Simulation summary

Formula & Space group & Method & Average volume per atom [A^3/atom] \\
\hline
rhombohedral gold bismuth antimonide Au₂BiSb₃ & R3̄ & r2SCAN+rVV10 & 26 \\